Computed values

With DFT-r2SCAN, we obtain for Ba2SrMn2O8 [R-3m, no. 166] (-0.75% biaxial strain in the (0001) plane) a lowest zone-center optical phonon frequency (negative if imaginary) of -55.57 1/cm.